DFT results

crystal	system	functional	remark	binding energy of the Co 2p3/2 photoemission line (zero at the Fermi level, calibrated using one measured line) [eV]
bare (0001)-oriented cobalt surface	surface Co atom (bonded to 9 Co, and to Si of the adsorbate; 0.1 Å above the adsorbate-free surface's top heavy atom; one of 2 alike) beside reacted SiHMe3 (split into C3H9Si (on Co) and H (on Co)), areal coverage of 1.19 per square nanometer	RPBE ΔSCF on r2SCAN+rVV10 geometries	its lab check passed, but had no case like this; its calibration, in a metal, may not carry over; other products may be lower; about the mean of a spin-split line	778.12